Simulation summary

Ca2Pd2Ga (space group Fdd2, #43) by r2SCAN meta-GGA => V/N 21.6 Å3/atom